First-principles data

8H-SiC in P63mc, started as P63mc by DFT-r2SCAN → bulk modulus 227 GPa; vs observed: SiC (phase not stated): bulk modulus 224 GPa
Nb in Im-3m by DFT-PBEsol → bulk modulus 184 GPa; vs observed: bulk modulus 171 GPa (bcc)
CoAl3 in R-3m by EAM (force field) (remark: doubtful: it relaxed to a cell whose proportions differ from the given one's by over 8%) → bulk modulus 86 GPa
diamond-cubic Ge in Fd-3m by PW91 → bulk modulus 59 GPa; vs observed: bulk modulus 77 GPa (experimental reference value)